{"formula": "PdPtSi2 (101)", "sg": "P2_1/m, #11", "xc": "r²SCAN", "surface energy γ [J m⁻²]": 1.45}
{"formula": "Pr2Rh2Cu (011)", "sg": "Cmce, #64", "xc": "GGA-PBEsol", "surface energy γ [J m⁻²]": 1.37}
{"formula": "Ca2AuTaO6", "sg": "P21/m", "case": "(10-1) surface", "xc": "r²SCAN", "surface energy γ [J m⁻²]": 1.20}
{"formula": "Ti2CuSi2", "sg": "C2/m", "case": "(20-1) surface", "xc": "r²SCAN", "surface energy γ [J m⁻²]": 1.85}
{"formula": "Mo", "sg": "Im-3m", "case": "(310) surface", "measured": "Mo (bcc, Im-3m): mean surface energy = 2.2 J/m²", "xc": "r²SCAN", "surface energy γ [J m⁻²]": 3.36}
{"formula": "Fe8In2Si (112)", "sg": "C2/m, #12", "xc": "r²SCAN", "surface energy γ [J m⁻²]": 1.66}
{"formula": "Fe7GaAl4 (11-20)", "sg": "P-3m1, #164", "xc": "r²SCAN", "surface energy γ [J m⁻²]": 1.90}
{"formula": "Fe7Co2 (0001)", "sg": "P-3m1, #164", "xc": "r²SCAN", "surface energy γ [J m⁻²]": 2.83}
{"formula": "Ag3Pb2Cl7", "sg": "Cmc21", "case": "(100) surface", "xc": "r²SCAN+rVV10", "surface energy γ [J m⁻²]": 0.30}
{"formula": "BiFeO (100)", "sg": "P2/c, #13", "xc": "r²SCAN+rVV10", "surface energy γ [J m⁻²]": 0.50}
{"formula": "B2F4 (10-1)", "sg": "P2_1/c, #14", "xc": "r²SCAN+rVV10", "surface energy γ [J m⁻²]": 0.17}
{"formula": "Ba4Ta25O40 (100)", "sg": "P2/m, #10", "xc": "r²SCAN", "surface energy γ [J m⁻²]": 1.09}